compound	symmetry	case	method	remark	result
monoclinic NiAg<sub>5</sub>Cu<sub>6</sub>Sn<sub>4</sub>	#6	neutral Ag<sub>Cu</sub> (next to 2 Ag, 4 Cu, 2 Ni and 4 Sn), relative to the pure elements, supercell of 32 atoms	hybrid DFT (HSE06)	doubtful: it includes the strain energy of another functional's geometry	formation energy 0.40 eV
Mg4La2NiAu	Amm2	-	DFT (r2SCAN)	-	lattice constant a 8.177 Å; lattice constant b 4.481 Å; lattice constant c 10.31 Å
tetragonal YZr<sub>2</sub>Ga<sub>9</sub>	#123	neutral Vac<sub>Ga</sub> (site 3 of 4), periodic cell with 24 atoms	BEEF-vdW	-	density of states within about 0.4 eV of the Fermi level 0.367 states/eV per atom
cubic ScAgZn<sub>2</sub>	#225	(110) surface plane, d<sub>slab</sub> = 9.0 Å	HSE12s	doubtful: it includes the strain energy of another functional's geometry	surface energy 1.14 J/m²
D03 triiron silicide	-	vanadium-on-Si substitution, 1 of 8 replaced	r2SCAN+rVV10	doubtful	density of states within about 0.4 eV of the Fermi level 0.732 states/eV per atom; spin polarisation near the Fermi level -39.20 %; net spin moment of the cell 51.06 μB; largest spin moment on one atom 2.724 μB
rhombohedral La<sub>2</sub>PbSnO<sub>6</sub>	#146	neutral Vac<sub>Sn</sub>, relative to the pure elements, supercell of 40 atoms	DFT (LDA)	doubtful: it includes the strain energy of another functional's geometry	formation energy 5.38 eV
orthorhombic Cu<sub>2</sub>SiSe<sub>3</sub>	#36	(100) surface plane, d<sub>slab</sub> = 17.2 Å	HISS	-	theoretical band gap 2.44 eV
CaIr<sub>2</sub>GaSi	-	(100) slab, around 8 Å in thickness, indices relative to the ordered structure's axes, outermost Ca exchanged for Sr	hybrid DFT (HSE06)	-	theoretical band gap 0.00 eV
tetragonal Zr<sub>2</sub>MoGe<sub>2</sub>	#127	-	r2SCAN+SOC	-	density of states within about 0.2 eV of the Fermi level 0.300 states/eV per atom
tetragonal LaIrAl<sub>3</sub>	#107	(100) surface plane, d<sub>slab</sub> = 4.3 Å	r2SCAN+D3(BJ)	-	density of states within about 0.2 eV of the Fermi level 0.585 states/eV per atom
Ag2Cu3Al2	P3m1	In substituting for Al (site 3 of 4), 6.25% In	DFT (r2SCAN)	-	lattice constant a 2.802 Å; lattice constant c 29.74 Å; mean distance from the doped site to its 12 nearest neighbours 2.740 Å; change in volume per atom 1.005 %
tetragonal Ca<sub>4</sub>GaP	#123	Al<sub>Ga</sub>, 25% Al doping	r2SCAN+SOC	-	density of states within about 0.4 eV of the Fermi level 0.405 states/eV per atom
trigonal Sn<sub>4</sub>S<sub>3</sub>Se<sub>2</sub>Te<sub>3</sub>	#156	neutral S<sub>Sn</sub> (site 2 of 4), relative to the pure elements, supercell of 36 atoms	MACE-MPA-0 (machine-learned potential)	doubtful: it includes the strain energy of another functional's geometry	formation energy 1.81 eV
tetragonal FeIr<sub>8</sub>	#139	(110) surface plane, d<sub>slab</sub> = 11.4 Å	hybrid DFT (HSE06)	-	magnetic moment 0.43 μB per atom
Y<sub>3</sub>Rh<sub>2</sub>Au<sub>3</sub>	-	(10-10) slab, thickness t ≈ 12 Å (ordered-cell indices)	HISS	-	theoretical band gap 0.00 eV
monoclinic GaSi<sub>2</sub>GeC<sub>3</sub>N	#6	-	rev-vdW-DF2	-	hole mass (harmonic mean over directions) 0.571 m_e
Zr4NiCu	I422	-	DFT (r2SCAN)	-	lattice constant a 6.571 Å; lattice constant c 5.179 Å
rhombohedral Sr<sub>3</sub>Al<sub>2</sub>Hf<sub>3</sub>O<sub>12</sub>	#146	neutral O<sub>i</sub>, periodic cell with 40 atoms	SCAN	doubtful: the cells may differ in a second way, such as a distortion that only some of them made, so their differences needn't come from the stated change	theoretical widest gap near the Fermi level 4.233 eV; theoretical gap between filled and empty levels 4.233 eV
tetragonal Ba<sub>2</sub>SrIn	#99	neutral Ba<sub>In</sub>, relative to the pure elements, supercell of 32 atoms	PET-OMat-S (machine-learned potential)	-	formation energy 1.57 eV
hexagonal Rb<sub>2</sub>KAs	#194	(0001) surface plane, d<sub>slab</sub> = 10.7 Å	r2SCAN+SOC	-	ionization energy 1.92 eV
orthorhombic Co<sub>2</sub>Pt<sub>2</sub>Cu	#44	(010) surface plane, d<sub>slab</sub> = 5.4 Å	GAM	-	work function 4.76 eV
SnTe2	P-3m1	(10-10) surface, 11.1 Å film	optPBE-vdW	-	work function 4.76 eV
rhombohedral Hf<sub>2</sub>AsP	#166	-	AM05	-	density of states within about 0.4 eV of the Fermi level 0.404 states/eV per atom
orthorhombic DySI	#59	2D sheet, 2-layer	rVV10	not the ground state; doubtful: the cells may be in different spin or electronic states, so their differences needn't come from the stated change	theoretical band gap 0.00 eV
tetragonal La<sub>5</sub>Ag<sub>2</sub>Zn	#140	-	DFT (PBEsol)	-	density of states within about 0.4 eV of the Fermi level 1.136 states/eV per atom
monoclinic AcLaS<sub>4</sub>	#8	-	HISS+SOC	-	theoretical band gap 3.44 eV
hexagonal PtCuZn<sub>3</sub>Sn<sub>2</sub>	#194	neutral Vac<sub>Sn</sub>, periodic cell with 42 atoms	DFT (LDA)	-	density of states within about 0.4 eV of the Fermi level 0.270 states/eV per atom
monoclinic Au<sub>4</sub>In<sub>3</sub>SnSb<sub>4</sub>	#8	neutral In<sub>Sb</sub> (site 2 of 4), periodic cell with 36 atoms	hybrid DFT (HSE06)	-	density of states within about 0.4 eV of the Fermi level 0.317 states/eV per atom
orthorhombic potassium hydrosulfide	#26	P<sub>S</sub> (site 2 of 2), 1 of 8 replaced	DD-RSH-CAM	doubtful	theoretical widest gap near the Fermi level 4.038 eV
Sr2Rh5Zn5	Pmmm	neutral Sr vacancy (next to 12 Rh and 6 Zn), 24-atom cell, from the pure elements	PET-MAD-S 1.6 (machine-learned potential)	-	formation energy 3.70 eV
trigonal TiPdGe	#157	-	BEEF-vdW	-	density of states within about 0.4 eV of the Fermi level 0.663 states/eV per atom
hexagonal TiW<sub>2</sub>NbSe<sub>8</sub>	#187	In<sub>W</sub>, 12.5% In doping	r2SCAN+rVV10	-	density of states within about 0.4 eV of the Fermi level 0.452 states/eV per atom